| compound | symmetry | case | method | remark | result |
|---|---|---|---|---|---|
| Pb on Ga's site in free-standing monolayer GaS | - | - | rev-vdW-DF2 | a lower bound, as the guest's own compounds aren't counted; not checked against measurements | neutral dopant formation energy in Ga-rich conditions with fcc Pb as the dopant reference 2.11 eV; neutral dopant formation energy in S-rich conditions with fcc Pb as the dopant reference 0.83 eV |
| organosilicate glass (SiCOH) with CH3/Si = 1 (Si22C22O33H66 model) | - | reaction Si-O + H2S → Si-SH + H-O of one molecule with one Si-O bond, one bond selected for low ETS, r = 1.64 Å, θ(Si–O–Si) = 127°, nearest neighbors of attacked Si: 3 O and 1 C, of leaving O: 2 Si | transition-state theory on r²SCAN+rVV10 | not checked against measurements; the glass is a bond-switching model; may be several orders of magnitude too high; rough, as the saddle's unstable mode wasn't resolved; no tunnelling or back reaction | common logarithm of the rate constant in s⁻¹ at T = 25 °C, given a molecule neighboring the bond -19.6; log10 of the reaction rate per bond in s⁻¹ at 25 °C, in equilibrium with the gas at 1 bar -19.9 |
| wurtzite AlN | P63mc | Sr on Al's site, charge 0, spin 1/2, about Cs symmetry, nucleus: Sr with 5 N at 2.28 to 2.95 Å, part of the defect, 2.28 Å from the atom with the most spin | HSE | the isotropic part lacks core polarization | smallest-magnitude principal value of the ⁸⁷Sr hyperfine tensor 6.36 MHz; ⁸⁷Sr hyperfine principal value A2 (ordered by magnitude) 6.49 MHz; largest-magnitude principal value of the ⁸⁷Sr hyperfine tensor -40.0 MHz |
| C | Fd-3m, cubic | Sn_C-O_C complex, minimum-energy configuration at every charge state | HSE | - | donor level (+/0) above Ev 1.53 eV; ∂(ε(+1/0) − E_VBM)/∂P -2 meV/GPa; pressure derivative of the (+1/0) level depth below the conduction-band minimum 7 meV/GPa |
| H-covered Ru(10-10) at a coverage of 4.4 H atoms/nm², starting from the clean surface | - | reaction H(g) → H(surface), A = 0.92 nm² per surface cell | r²SCAN+rVV10 | this method missed its lab check; its electronic state is in doubt; r2SCAN+rVV10's magnetism here may be an artefact | average reaction energy from zero to this coverage -2.97 eV |
| reaction Al(acac)(CH3)* → Al(acac)* + CH3* on Al-terminated Ni2Al3(10-11) | - | acac: acetylacetonate | RPBE//rev-vdW-DF2 | this method puts whole depositions too far uphill | ΔE_rxn (species adsorbed separately) 0.49 eV |
| a Si dangling bond (backed by three Si) near the interface of HfO2 on Si(001) | - | 0.6 Å into the Si from interface 1, the upper (001) face of Si against HfO2, total charge 0, reaction: Si• + NH3 → Si-NH2 + H | r²SCAN + transition-state theory with a kT/h prefactor | one path at one site in one model; the bonds that change differ from those named; the released atom ends up bonded, not free; the products have a lower arrangement; not checked against measurements | log10 k_−1 (k_−1 in s⁻¹, reverse step, ZPE-corrected) at 125 °C 4.3; log10 k_−1 (k_−1 in s⁻¹, reverse step, ZPE-corrected) at 400 °C 8.1 |
| clean (0001) surface of cobalt | - | surface Co atom (bonded to 9 Co, and to W of the adsorbate; 0.2 Å below the adsorbate-free surface's top heavy atom) beside intact adsorbed WF6, adsorption density 1.19 nm⁻² | r²SCAN ΔSCF on r²SCAN+rVV10 geometries | its lab check passed, but had no case like this; partly dissociated, with a bond stretched by over 18%; its calibration, in a metal, may not carry over; about the mean of a spin-split line | Co 2p3/2 BE (vs. EF, one-point calibration to experiment) 778.47 eV |